* (001) face of silicon (2×1 structure, rest of the surface covered with H), band of the Ge-Si stretch of SiH3 bonded to Ge (one mode per cell) at the reacting site after the step SiH3CH3(g) → SiH3* + CH3* (at the two atoms of one dimer (bare Ge and bare Ge)), computational cell 2.4 nm² in area: rev-vdW-DF2 (remark: the product may have lower forms) ω_harm 337 cm^-1